Calculations on monoclinic Hf$_2$Ti$_3$In$_2$ [C2/m, #12] with r²SCAN yield a largest spin moment within a sphere of 1.13 μB. Calculations on monoclinic SrMnZrN$_3$ [P2$_1$/m, #11] with r²SCAN yield a largest spin moment within a sphere of 2.52 μB. With r²SCAN+U+rVV10, we obtain for monoclinic FeGaCl$_5$ [C2/c, #15] a largest spin moment within a sphere of 3.57 μB, a mean spin splitting in the top 1 eV of filled states of 0.058 eV, a mean spin splitting in the bottom 1 eV of empty states of 0.022 eV and a best other order less best altermagnet of 0.1 meV per magnetic atom. With r²SCAN, we obtain for orthorhombic Fe$_3$Pt$_4$Zn [Pmmm, #47] a largest spin moment within a sphere of 3.37 μB. With r²SCAN+U, we obtain for monoclinic NaMn$_2$Mo$_2$O$_{10}$H$_3$ [C2/m, #12] a largest spin moment within a sphere of 4.23 μB and a best other order less best altermagnet of -2.0 meV per magnetic atom. With r²SCAN, we obtain for tetragonal CrMnNi$_2$ [I4/mmm, #139] a largest spin moment within a sphere of 3.47 μB. With r²SCAN, we obtain for hexagonal Hf$_3$MnAl$_3$Ge$_2$ [P$\bar{6}$2m, #189] a largest spin moment within a sphere of 0.91 μB. Calculations on monoclinic Cs$_2$Cu$_3$TiF$_{12}$ [P2$_1$/c, #14] with r²SCAN+U yield a largest spin moment within a sphere of 0.80 μB, a mean spin splitting in the top 1 eV of filled states of 0.011 eV and a mean spin splitting in the bottom 1 eV of empty states of 0.002 eV. Calculations on C24H24Cl6Cu2N4O8 [P-1] with r²SCAN+rVV10 yield a largest spin moment within a sphere of 0.67 μB. Calculations on tetragonal MnHf$_3$N$_4$ [I4/mmm, #139] with r²SCAN yield a largest spin moment within a sphere of 3.96 μB. Calculations on trigonal Tl$_3$CaMn$_2$Cl$_9$ [P$\bar{3}$m1, #164] with r²SCAN+U+rVV10 yield a largest spin moment within a sphere of 4.43 μB. With r²SCAN+U, we obtain for monoclinic SrCr$_2$O$_4$ [P2$_1$/m, #11] a largest spin moment within a sphere of 2.43 μB. Calculations on rhombohedral ZrTa$_2$Mn$_9$ [R$\bar{3}$m, #166] with r²SCAN yield a largest spin moment within a sphere of 3.24 μB. With r²SCAN, we obtain for tetragonal Sc$_4$TiZn$_5$ [P4/mmm, #123] a largest spin moment within a sphere of 0.83 μB. With r²SCAN, we obtain for tetragonal CaFeRuAs$_2$ [I$\bar{4}$m2, #119] a largest spin moment within a sphere of 2.76 μB. With r²SCAN+U+rVV10, we obtain for monoclinic Rb$_2$TlCrBr$_6$ [P2$_1$/c, #14] a largest spin moment within a sphere of 2.94 μB and a best other order less best altermagnet of -2.6 meV per magnetic atom.